{"formula": "Pr3SmPd2Sn2O14", "sg": "C2/m", "xc": "r2SCAN", "volume per atom [Å³/atom]": 13.2}